DFT results

formula & space group & case & functional & remark & nearest-neighbour Be–N distance, charge state +3 [Å] & Δr(Be) from the lattice site, q = +3 [Å] & nearest-neighbour Be–N distance, charge state +2 [Å] & Δr(Be) from the lattice site, q = +2 [Å] & nearest-neighbour Be–N distance, charge state 0 [Å] & Δr(Be) from the lattice site, q = 0 [Å] \\
\hline
YAl3N4 & Cm & Be at the Al position, ordered alloy, Wyckoff position 2a, coordinated by 4 N at an average distance of 1.92 Å & HSE06 & this charge state isn't settled & 1.63 & 0.44 & 1.65 & 0.36 & 1.65 & 1.04 \\